MnNiO2 (space group #65) / PBEsol+SOC / electronic density of states near the Fermi level (within about 0.2 eV) 0.659 states/eV per atom / largest local magnetic moment (spin contribution) 4.014 μB / maximum magnitude of the site-projected orbital moment 0.109 μB
NbMoRuPt (space group #47) / r²SCAN+SOC / electronic density of states near the Fermi level (within about 0.2 eV) 0.709 states/eV per atom / Fermi-surface average of v_F 5.868 10⁵ m/s
Mg4LaAl3 (space group P4/mmm) / r²SCAN+SOC / electronic density of states near the Fermi level (within about 0.2 eV) 0.361 states/eV per atom
Cu2In (space group Cmcm), +1.5% biaxial strain in the (001) plane, other dimensions held / WC / electronic density of states near the Fermi level (within about 0.2 eV) 0.285 states/eV per atom
Ca2Co3Au (space group #166) / AM05 / electronic density of states near the Fermi level (within about 0.2 eV) 0.856 states/eV per atom / spin polarisation of the electronic states near the Fermi level -57.60 % / largest local magnetic moment (spin contribution) 1.363 μB
MgRuPdIn (space group #216), -2.4% biaxial strain parallel to (111) / r²SCAN-L / electronic density of states near the Fermi level (within about 0.2 eV) 0.418 states/eV per atom / Fermi-surface average of v_F 5.566 10⁵ m/s / energy difference ΔE with respect to the unstrained lattice 16.99 meV per atom / average in-plane stress (tensile positive) -7.158 GPa
Ge2Si3C3 (space group #156) / r2SCAN meta-GGA / electronic density of states near the Fermi level (within about 0.2 eV) 0.206 states/eV per atom
NaCa3Zn2 (space group P4mm) / OFR2 / electronic density of states near the Fermi level (within about 0.2 eV) 0.685 states/eV per atom
La2Ni3Ge (space group #187) / HSE06 hybrid DFT / electronic density of states near the Fermi level (within about 0.2 eV) 0.430 states/eV per atom
LiRhNiIn (space group #216) / GGA-PBEsol / electronic density of states near the Fermi level (within about 0.2 eV) 0.392 states/eV per atom / Fermi-surface average of v_F 5.319 10⁵ m/s / isotropic shear modulus μ (Hill approximation) 44.34 GPa / modulus of elasticity (Hill average) 119.6 GPa / C11 161.6 GPa / C12 116.1 GPa
Hf2MoAg (space group #123) / DFT-LDA / electronic density of states near the Fermi level (within about 0.2 eV) 0.774 states/eV per atom / Fermi-surface average of v_F 4.191 10⁵ m/s
VMo3N4 (space group #187) / DFT-LDA / electronic density of states near the Fermi level (within about 0.2 eV) 0.373 states/eV per atom
Ru4RhAg (space group #187) / HSE06 hybrid DFT / electronic density of states near the Fermi level (within about 0.2 eV) 0.841 states/eV per atom
ZrMoSi6 (space group #123), in the ZrMoAl6 lattice / BEEF-vdW / electronic density of states near the Fermi level (within about 0.2 eV) 0.664 states/eV per atom / spin polarisation of the electronic states near the Fermi level -6.82 % / largest local magnetic moment (spin contribution) 0.486 μB
Y3Zn2Si (space group #123) / GGA-PBEsol / electronic density of states near the Fermi level (within about 0.2 eV) 0.673 states/eV per atom / isotropic shear modulus μ (Hill approximation) 30.18 GPa / modulus of elasticity (Hill average) 79.46 GPa / C11 93.04 GPa / C12 59.99 GPa / C13 59.71 GPa
SnMoGe2 (space group Pmc21), on the lattice of SnPbGe2 / GGA-PBEsol / electronic density of states near the Fermi level (within about 0.2 eV) 0.746 states/eV per atom / spin polarisation of the electronic states near the Fermi level 7.35 % / largest local magnetic moment (spin contribution) 0.691 μB